Calculated properties

gaseous TaO(OMe)3, name: trimethoxooxotantalum / ωB97X-D3(BJ) / Hirshfeld charge q(Ta): 0.88 e / charge from Hirshfeld population analysis on the lone O bound to the central Ta: -0.44 e / Hirshfeld q(OMe) per ligand: -0.15 e
gaseous TaI5, name: tantalum pentaiodide / ωB97X-D3(BJ) / Hirshfeld charge q(Ta): 0.34 e / lowest I Hirshfeld atomic charge: -0.10 e / highest Hirshfeld charge on any I atom: -0.05 e
gaseous TaCl3(NH2), name: amidotrichlorotantalum / ωB97X-D3(BJ) / Hirshfeld charge q(Ta): 0.58 e / Hirshfeld charge per Cl atom: -0.18 e / total Hirshfeld charge of the coordinated NH2 group: -0.06 e / Hirshfeld spin population on the Ta atom: 0.79 / integrated spin density on each Cl atom (Hirshfeld partitioning): 0.05 / Hirshfeld spin density on the amido ligand: 0.05
gaseous Ta(SH)4⁺, singlet, cation of: tetrakis(sulfanyl)tantalum / ωB97X-D3(BJ) / Hirshfeld charge q(Ta): 0.57 e / least positive Hirshfeld charge on one sulfanyl ligand: 0.08 e / most positive Hirshfeld charge on one sulfanyl ligand: 0.14 e
gaseous Ta(NEtMe)3, name: tris(ethylmethylamido)tantalum / ωB97X-D3(BJ) / Hirshfeld charge q(Ta): 0.29 e / least positive Hirshfeld charge on one ethylmethylamido ligand: -0.11 e / most positive Hirshfeld charge on one ethylmethylamido ligand: -0.09 e
gaseous TaCl3(NH2)⁻, singlet, anion of: amidotrichlorotantalum / ωB97X-D3(BJ) / Hirshfeld charge q(Ta): 0.16 e / lowest Cl Hirshfeld atomic charge: -0.33 e / highest Hirshfeld charge on any Cl atom: -0.31 e / total Hirshfeld charge of the coordinated NH2 group: -0.21 e
gaseous Ta(vinyl)Cl4, name: tetrachloro(vinyl)tantalum / ωB97X-D3(BJ) / Hirshfeld charge q(Ta): 0.63 e / q_Hirshfeld(vinyl): -0.10 e / lowest Cl Hirshfeld atomic charge: -0.15 e / highest Hirshfeld charge on any Cl atom: -0.12 e
gaseous TaOBr2⁻, singlet, anion of: dibromooxotantalum / ωB97X-D3(BJ) / Hirshfeld charge q(Ta): 0.09 e / Hirshfeld charge q(O): -0.47 e / Hirshfeld charge per Br atom: -0.31 e
gaseous TaMe4⁻, triplet, anion of: tetramethyltantalum / ωB97X-D3(BJ) / Hirshfeld charge q(Ta): 0.39 e / stockholder (Hirshfeld) charge on each methyl ligand: -0.35 e / Hirshfeld spin population on the Ta atom: 1.61 / Hirshfeld ρs per Me ligand: 0.1
gaseous TaCl5(PH3)⁻, doublet, anion of: pentachloro(phosphine)tantalum / ωB97X-D3(BJ) / Hirshfeld charge q(Ta): 0.33 e / lowest Cl Hirshfeld atomic charge: -0.34 e / highest Hirshfeld charge on any Cl atom: -0.25 e / Hirshfeld charge of the phosphine ligand: 0.14 e / Hirshfeld spin population on the Ta atom: 0.73 / lowest spin population on an individual chlorine atom from Hirshfeld analysis: 0.00
gaseous TaH5⁻, doublet, anion of: tantalum pentahydride / ωB97X-D3(BJ) / Hirshfeld charge q(Ta): 0.09 e / lowest H Hirshfeld atomic charge: -0.22 e / highest Hirshfeld charge on any H atom: -0.19 e / Hirshfeld spin population on the Ta atom: 0.93 / lowest spin population on an individual hydrogen atom from Hirshfeld analysis: 0.00 / highest Hirshfeld spin population among the hydrogen atoms: 0.02
gaseous Ta(NEt)H3, name: (ethylimido)trihydridotantalum / ωB97X-D3(BJ) / Hirshfeld charge q(Ta): 0.64 e / Hirshfeld charge on the ethylimido ligand: -0.19 e / stockholder (Hirshfeld) charge on each H atom attached solely to the central Ta: -0.15 e
gaseous Ta(NtBu)(NMe2)3⁺, doublet, cation of: (tert-butylimido)tris(dimethylamido)tantalum / ωB97X-D3(BJ) / Hirshfeld charge q(Ta): 0.74 e / net charge on the tert-butylimido ligand from Hirshfeld population analysis: 0.03 e / algebraically smallest sum of Hirshfeld atomic charges over one N(CH₃)₂ ligand: 0.04 e / max q_Hirshfeld(NMe2 ligand): 0.12 e / Hirshfeld spin population on the Ta atom: -0.06 / Hirshfeld spin population (Nα − Nβ) of the tBuN moiety: 0.74
gaseous TaCl4(OAc)⁻, doublet, anion of: (acetato)tetrachlorotantalum / ωB97X-D3(BJ) / Hirshfeld charge q(Ta): 0.45 e / lowest Cl Hirshfeld atomic charge: -0.34 e / highest Hirshfeld charge on any Cl atom: -0.25 e / Hirshfeld charge on the acetato ligand: -0.27 e / Hirshfeld spin population on the Ta atom: 0.77 / lowest spin population on an individual chlorine atom from Hirshfeld analysis: 0.02
gaseous TaCl5(CO)⁺, doublet, cation of: carbonylpentachlorotantalum / ωB97X-D3(BJ) / Hirshfeld charge q(Ta): 0.59 e / lowest Cl Hirshfeld atomic charge: 0.01 e / highest Hirshfeld charge on any Cl atom: 0.09 e / charge on the carbonyl ligand from Hirshfeld population analysis: 0.19 e / Hirshfeld spin population on the Ta atom: 0.01 / lowest spin population on an individual chlorine atom from Hirshfeld analysis: 0.00
gaseous Ta(OMe)2, name: dimethoxotantalum / ωB97X-D3(BJ) (remark: a ground state's spin is unsure) / Hirshfeld charge q(Ta): 0.31 e / Hirshfeld q(OMe) per ligand: -0.16 e / Hirshfeld spin population on the Ta atom: 1.00 / Hirshfeld spin on each OCH3 ligand: 0